According to DFT (PBEsol), BaCuAg2In in I4mm (+3% uniaxial strain along [001], other dimensions held) has a calculated bandgap of 0.00 eV.
At the mBJ level, CaSbAsO6 in P-31m shows an average electron effective mass of 0.75 m0.
At the DFT (PBEsol) level, IrNi3Cu3 in I4mm (remark: doubtful) shows a heat of formation of 0.10 eV per atom.
At the r2SCAN meta-GGA level, Co2Pt3Ni2 in Cm shows a V/N of 13.0 Å3/atom.
At the GW (G₀W₀@PBE) level, C40 CrSi2 in P6222 shows a calculated bandgap of 0.50 eV. When it is measured, the band gap is 0.35 eV (C40, single crystal).
At the r2SCAN meta-GGA level, CaNb2S6 in C2/m (-2% uniaxial strain along [100]) shows a V/N of 24.4 Å3/atom.
According to DFT-LDA, MgSn3O4 in I4mm (+3.6% shear strain between [110] and [001]) has a calculated Eg (direct) of 1.665 eV.
According to DFT-LDA, ordered CuS0.5Te0.5 in I-42d has a calculated bandgap of 0.00 eV.
At the HSE06 hybrid DFT level, CSe2 in Pbcn (at 4 GPa) (remark: doubtful: it includes the strain energy of another functional's geometry) shows an enthalpy relative to the P42/mnm phase of -18.61 meV atom⁻¹.
According to SevenNet-l3i5 (machine-learned potential), InGaNSb in P3m1 has an elastic stiffness constant C44 of 13.42 GPa, an isotropic Poisson ratio (VRH) of 0.379, a longitudinal acoustic velocity (polycrystalline average) of 3.579 km s⁻¹, a polycrystalline transverse sound velocity of 1.583 km s⁻¹ and a ΘD (elastic) of 187.8 K.
According to DFT (PBEsol), Sc4SbS2 in Cmcm (-1.5% biaxial strain in the (001) plane) has a V/N of 19.4 Å3/atom.
According to DFT (PBEsol), coesite (SiO2) in C2/c has a mh* (harmonic average over directions) of 3.560 m0.